{"formula": "bare anatase TiO2(101)", "case": "ordered monolayer of the alcohol C4H10O (R-OH → RO* + H*, R = butyl, H* on a surface anion), 5.17 molecules per nm², 2 per cell", "xc": "rev-vdW-DF2", "remark": "this kind of calculation missed its lab check; such changes were mostly too negative; protons moved, so the layer isn't quite the equation's product", "work function shift ΔΦ on coating (vacuum-level step, excluding band bending) [eV]": -2.14}
{"formula": "(0001) face of bare ruthenium", "case": "ordered monolayer of the phosphonic acid C4H11O3P (R-PO(OH)2 → RPO3H* + ½ H2, R = butyl), 3.97 molecules per nm², 1 per cell", "xc": "r2SCAN+rVV10 on rev-vdW-DF2 geometries", "remark": "this kind of calculation missed its lab check; such changes were mostly too negative", "ΔΦ [eV]": -2.53}
{"formula": "clean TiN(100) surface", "case": "ordered monolayer of the alkyne C6H10 (R-C≡CH → RCC* + ½ H2, R = butyl), 3.2 molecules per nm², 2 per cell", "xc": "optB88-vdW on rev-vdW-DF2 geometries", "remark": "this kind of calculation missed its lab check; such changes were mostly too negative; noisy by about 0.05 eV", "ΔΦ [eV]": 0.78}
{"formula": "(111) face of bare copper", "case": "ordered monolayer of the carboxylic acid C7H5F9O2 (R-COOH → RCOO* + ½ H2, R = 1H,1H,2H,2H-perfluorohexyl), 3.04 molecules per nm², 1 per cell", "xc": "rev-vdW-DF2", "remark": "this kind of calculation missed its lab check; such changes were mostly too negative", "ΔΦ [eV]": 0.03}